Computed values

Task: estimate the PBEsol on r2SCAN geometries result for the model's 20 Ta atoms bonded to six N in the electrode in a stack of monoclinic HfO$_{2}$(001) slab confined between the (001) faces of two TaN electrodes (remark: atoms' shifts narrowly missed their lab check; one small model of the interface; the stack has a lower, rebuilt form).
Answer: average Ta 4f core-level shift in the initial-state approximation, relative to the mean binding energy inside the electrode -0.05 eV, lowest tantalum 4f core-level binding-energy shift (initial state) from the average over the interior of the electrode -0.48 eV and Ta 4f ΔBE (initial state, max) vs. the electrode-interior average 0.37 eV